We ran PBEsol on r2SCAN geometries on 1/2[11̄0](111) slip in InP (space group No. 216) (shuffle set, n = 2×10²⁰ cm⁻³) (remark: not checked against measurements) and found that its unstable stacking energy, atoms relaxed only perpendicular to the fault plane is 864 mJ/m².
We ran a mean-field microkinetic model on rev-vdW-DF2 (worse than guessing on published processes) on thermal ALD of Mo on Mo(110) using Mo(PhMe)2 followed by H₂ (doses: 10 Pa for 2 s then 100 Pa for 10 s, with 5 s purges) (remark: this model missed its lab check; the model has no sink for the precursor's carbon, so any that stays limits growth; no growth of Mo, with solid MoC favoured; that may be false, as this functional puts deposition too far uphill; the lack of growth may be false, as a ligand can't leave in the model) and found that its net growth per cycle (GPC) of Mo at 100 °C is 0.00 atoms/nm².
When an isolated pair of neutral N and Re atoms (lowest electronic state found, classical scattering by the repulsive part of the potential, by centre-of-mass energy) is calculated with scalar-relativistic ωB97M-V (remark: not checked against measurements), the MTCS at 100 eV is 2.64 Å², the MTCS at 300 eV is 1.66 Å², the MTCS at 1000 eV is 0.863 Å² and the MTCS at 3000 eV is 0.413 Å².
We ran r2SCAN+rVV10 on a slab model of the tetragonal Hf₀.₅Zr₀.₅O₂ (112) surface (P42/nmc, free-standing, 12 cation layers) (indices in the a, b, c = 3.6, 3.6, 5.2 Å setting, Hf/Zr alternating plane by plane, adsorbate-free) (remark: not checked against measurements; it may have no barrier to the lower form; only metastable) and found that its surface stress σ_s parallel to the 5.06 Å side of the cell (+ tensile, − compressive) is -2.93 N/m, its surface stress f_⊥ (perpendicular to the 5.06 Å cell edge, positive for tension) is 4.79 N/m and its absolute shear surface stress along the 5.06 Å lattice vector is 0.04 N/m.
When an oxygen vacancy in a stack of (001)-oriented monoclinic HfO₂ between two Ti₃AlC(001) electrodes (monoclinic HfO₂ region, 8.7 Å away from the last atomic plane of the electrode at interface 1, bonded to 3×Hf, 7.5×10¹³ cm⁻²) is calculated with LAK (remark: one site in one model; far spins add noise; not checked against measurements), the defect formation energy, E_F set by the metal electrode, μ from the total energy of the O₂ molecule is 6.78 eV, the ΔE(O at this site → O interstitial inside the metal electrode), negative if downhill is 2.94 eV, the ΔE_scav for O from this site into a C vacancy already present in the electrode (< 0 favourable) is 1.62 eV and the E(O moved to nearer interface) − E(O at this site) is 1.23 eV.
When an O atom (bonded to 2 Ga and 1 Zn; 2.74 Å from the defect) at an O vacancy holding one H (charge +1; as H on metal; the missing O was bonded to 2 In and 1 Ga; nearest metals Ga at 1.9 Å, In at 2.1 Å, In at 2.5 Å, Ga at 3.3 Å and In at 3.7 Å) in amorphous InGaZnO₄ with a low mass density of 4.75 g cm⁻³ is calculated with HSE06 on r2SCAN geometries (remark: such values missed their lab check; a learned potential made the glass), the ¹⁷O quadrupolar coupling constant C_Q is 5.68 MHz.
When the dissociation of MoCl₅(NH₂)⁻ into MoCl₄(NH₂)⁻ and Cl in the gas phase is calculated with ωB97M-V//ωB97X-D3(BJ) (remark: not checked against measurements; far from the other functionals), the 0 K dissociation energy is 1.59 eV.
We ran optB86b-vdW on r2SCAN geometries on vacancy-assisted Pt migration in HfN (space group No. 225) (Hf-site species + V_Hf pair, chemical-potential range cut off by elemental precipitation or spontaneous vacancies, stability against other compounds not imposed) (remark: the same calculation in r2SCAN missed its lab check; diffusion in real samples may be far faster) and found that its Q with thermal equilibrium vacancies (Hf-rich limit) is 4.56 eV and its Q with thermal equilibrium vacancies (N-rich limit) is 2.90 eV.
When the dissociation step SiCl₃OCH(CH₃)₂(a) → CH₃CH(CH₃)O(a) + SiCl₃(a) on the Si-terminated C49-TiSi₂(021) slab (bulk cell with a < c < b) is calculated with harmonic transition-state theory on RPBE//rev-vdW-DF2 (remark: a lower path, on which other bonds change too, may exist), the log10 of the reverse rate constant in s⁻¹ at 300 °C, per site at unit coverages is -7.2 and the log10 of the reaction probability per gas-surface collision at 300 °C is -24.4.
We ran HSE06 on r2SCAN geometries on an O atom (bonded to 2 In and 2 Ga; 2.67 Å from the defect) at interstitial H (charge -1; as H on metal; nearest metals In at 1.7 Å, Ga at 2.3 Å, In at 3.0 Å, Ga at 3.2 Å and Ga at 3.2 Å) in amorphous indium gallium oxide with an atomic In:Ga ratio of 3:1 (remark: such values missed their lab check; a learned potential made the glass; the structure isn't a minimum in HSE06; usually not the lowest form at this charge; includes a lasting rearrangement of the glass) and found that its ¹⁷O quadrupolar coupling constant C_Q is -2.65 MHz.
When the gas-phase dissociative electron attachment e⁻ + TeMe(SMe) → TeMe⁻ + SMe is calculated with PBE0-D3(BJ)//ωB97X-D3(BJ) (remark: not checked against measurements), the E_th (thermochemical, 0 K) is 0.55 eV.
We ran PBEsol on the open [112̄] step on the (111) surface of CoSi₂ (fluorite structure, unreconstructed, terrace ending in a whole Si-Co-Si layer, one layer high, from the vicinal (153) surface with terraces 5.6 Å wide, second lowest-energy edge termination in PBEsol at midway chemical potentials, whose least coordinated atom is Si with 5 neighbours, stoichiometric, for the Si atom with 9 neighbours within 2.76 Å) and found that its outward relaxation perpendicular to the vicinal surface relative to the bulk-terminated position is 0.02 Å and its average change from bulk in the lengths of bonds to neighboring atoms is -0.2 %.
We ran r2SCAN molecular dynamics on a primary C recoil in SiC (space group No. 216) (22.6 eV PKA bonded to 4 Si, 184-atom supercell, 0 K, recoil along [1 0.08 0.09], 55° from the direction to a bonded neighbor, impact parameter 0.5 Å relative to the C atom 4.3 Å ahead, single trajectory) and found that its potential energy increase ΔU with respect to the ideal lattice after 270.63 fs is 15.42 eV.
We ran rev-vdW-DF2 on the band of the Ge-H stretch of GeH bonded to three Ge (3 modes per cell) at the reacting site after the step O-H* + HfCl4 → O-HfCl3* + HCl on Ge(100)-(2×1) with coadsorbed OH and H (one pair per dimer, all OH along one edge of the dimer row) (1.3 nm² surface cell) (remark: the product may have lower forms) and found that its intensity-weighted mean harmonic frequency is 2007 cm-1.
We ran r2SCAN+rVV10 on ferroelectric orthorhombic (Pca2_1) Hf₀.₅Zr₀.₅O₂(001) sandwiched between short-circuited Si-terminated CoSi₂(001) electrodes (12 cation planes thick, ordered alloy, fluorite-type CoSi2 strained to fit the film, abrupt single-domain model, polarization counted from cubic fluorite, at the interface that the polarization points toward) (remark: not checked against measurements; the electrode is strained by up to 5.1%) and found that its number of contacts per unit area between film O and electrode Si atoms is 7.6 per nm², its minimum d(O–Si) across the interface (film O, electrode Si) is 1.73 Å, its ⟨d⟩ of O(film)–Si(electrode) contacts is 1.73 Å, its number of contacts per unit area between film Hf and electrode Si atoms is 15.1 per nm², its minimum d(Hf–Si) across the interface (film Hf, electrode Si) is 2.82 Å and its ⟨d⟩ of Hf(film)–Si(electrode) contacts is 2.96 Å.
We ran scalar-relativistic PBE0 on the boron–phosphorus neutral-atom pair in isolation (lowest state found, referenced to the free atoms) (remark: not checked against measurements) and found that its interaction potential at an internuclear distance of 1.3 Å is 1.349 eV, its interaction potential at an internuclear distance of 1.4 Å is -1.024 eV and its interaction potential at an internuclear distance of 1.5 Å is -2.434 eV.
We ran rev-vdW-DF2 on SiH₂F₂* on Si-terminated IrSi(011) (setting with b < a < c) (remark: this method missed its lab check; some starts fell apart, so it may be short-lived) and found that its binding energy to the surface (negative if bound) is -0.27 eV and its energy of formation from HF(g), SiH₄(g) and H₂(g) is -2.75 eV.
We ran ωB97M-V//ωB97X-D3(BJ) on gaseous IrBr (name: iridium monobromide) (remark: a ground state's spin is unsure) and found that its energy of the relaxed anion relative to the anion at the neutral geometry is -0.16 eV.
When a Zn atom (bonded to 4 O; 3.85 Å from the defect) at an O vacancy (charge +2; the missing O was bonded to 2 In, 1 Ga and 1 Zn; nearest metals In at 2.4 Å, In at 2.5 Å, Zn at 2.6 Å, Ga at 2.8 Å and Zn at 2.9 Å) in amorphous mixed oxide of indium, gallium and zinc in the atomic proportions 2:1:3 is calculated with HSE06 on r2SCAN geometries (remark: such values missed their lab check; a learned potential made the glass), the ⁶⁷Zn quadrupolar coupling constant C_Q is 25.9 MHz.
We ran r2SCAN on Ge on Mg's site in MgO (space group Fm-3m) (charge 0, atom: O with 5 Mg at 2.02 to 2.13 Å and 1 Ge at 2.23 Å, 2.2 Å from the defect) and found that its net Bader charge on O in the ground state is -1.60 e and its Bader charge difference Δq of O (defective minus pristine crystal) is 0.07 e.
We ran optB88-vdW//rev-vdW-DF2 on CHCNCH on Al/Ir-terminated IrAl(110) (remark: the same calculation in rev-vdW-DF2 missed its lab check) and found that its energy of formation from CH₄(g), NH₃(g) and H₂(g) is 4.72 eV.
We ran transition-state theory with Eckart tunneling on ωB97M-V//ωB97X-D3(BJ) on gas-phase abstraction from Al(CH₃)₂Cl by atomic hydrogen to form Al(CH₃)₂ and HCl and found that its log10 P_rxn (per collision, T = 100 °C, high-pressure limit) is -13.9, its log10 P_rxn (per collision, T = 200 °C, high-pressure limit) is -11.4, its log10 P_rxn (per collision, T = 300 °C, high-pressure limit) is -9.8 and its log10 P_rxn (per collision, T = 400 °C, high-pressure limit) is -8.7.
We ran PBEsol on HfAg (space group No. 129) (after r2SCAN structural relaxation) and found that its v_F (Fermi-surface average) is 5.37 ×10⁵ m/s.
When the etch step *Hf + *OH + HF(g) + NH3(g) → *Hf-F + H2O(g) + NH3(g) (HF turning OH into H2O, with NH3 as the proton's relay) on aminated monoclinic HfO2(001), with 3.8 bridging NH2 and 3.8 bridging OH per nm² (1.06 nm² cell) is calculated with r2SCAN+rVV10 (remark: not checked against measurements; the barrier may be largely the molecule's release from another site; the surface is metastable, as it has a lower form), the E_a from the adsorbed state is 0.51 eV and the ΔE_TS (relative to the separated reactants) is -1.33 eV.
We ran LC-ωPBE-D3(BJ)/SMD//B3LYP-D4 on the aqueous reaction HF + H2F2O2Si2 (SMILES F[Si]1(F)O[SiH2]O1) → SiF3(OSiH2OH) (pure water as a continuum only, non-dissociated solutes at 1 mol/L) (remark: checked against only a few measurements; the continuum hydrates HF too weakly) and found that its ΔG_rxn at 25 °C is -125.0 kJ/mol.
When an antiparallel bilayer of CdI2-type ZnCl2 on H-MoTe2 in AbA CbA stacking (sites labeled bottom to top, uppercase for anions and lowercase for cations, strained to the same lattice parameter) is calculated with r2SCAN+rVV10 (remark: not checked against measurements), the VBM at K relative to the vacuum level above is -4.924 eV, the wavefunction weight on layer 1 from the bottom at the valence band edge E_v is 100 %, the wavefunction weight on layer 2 from the bottom at the valence band edge E_v is 0.00 %, the K-point conduction-band minimum (CBM) measured from the upper-surface vacuum level is -3.733 eV, the wavefunction weight on layer 1 from the bottom at the conduction band edge E_c is 100 % and the wavefunction weight on layer 2 from the bottom at the conduction band edge E_c is 0.00 %.
We ran HSE06 on wz-AlN:B,La with 12.5% B and 12.5% La as percentages of all cation sites (fully relaxed, single Al₃₆B₆La₆N₄₈ SQS) (remark: the same calculation in r2SCAN+rVV10 missed its lab check) and found that its thickness-extensional coupling factor squared, k_t² is 7.3 %.
When an O atom (bonded to 2 O) of intact adsorbed O3 on clean NiAl(110) slab (coverage 1.08 × 10¹⁴ cm⁻²) is calculated with PBEsol ΔSCF on r2SCAN+rVV10 geometries (remark: its lab check passed, but had no case like this; at best metastable, as a reacted form is lower), the binding energy E_b of the oxygen 1s level with respect to the Fermi energy after calibration to one experimental line is 532.10 eV.
When the intermediate in the aqueous cleavage of the Ge-Si bond of GeH2(SiH3)-SiH3 (a cluster model of SiGe) by water (helped by ethylenediamine) (3 further explicit waters, etchant at 1 mol/L, direct path with no adduct; at this point: with the bond broken and a new group on the center) is calculated with ωB97M-V/SMD//B3LYP-D4, the q_IAO(central Ge) is 0.63 e, the IAO charge on the leaving Si is -0.28 e and the Wiberg bond index of the newly formed Ge–O bond is 0.72.
We ran r2SCAN+rVV10 on HfO₂:(V,N) in the polar Pca2₁ phase, 6.25% cation-site V and 3.12% anion-site N (zero external stress, one special quasi-random Hf₃₀V₂O₆₂N₂ cell, domain-wall-free switching with interchange of the spacer and polar layers) and found that its mean anion shift relative to the cation sublattice is 0.513 Å and its effective anion charge averaged over the switching path is -1.93 e.
We ran r2SCAN on Sc₃RhC₄ (space group No. 12) (crystal structure from r2SCAN, cell edges c, a, b in order of increasing length) and found that its v_F (Fermi-surface average) is 3.50 ×10⁵ m/s.
When wz-AlN:In,Y with 16.7% In and 16.7% Y as percentages of all cation sites (cell and ions relaxed to zero stress, one Al₃₂In₈Y₈N₄₈ SQS cell, single ferroelectric domain) is calculated with r2SCAN+rVV10, the clamped-ion e33 is -0.57 C/m², the ion-relaxation contribution to e33 is 2.22 C/m² and the C33 at fixed internal atomic coordinates is 384 GPa.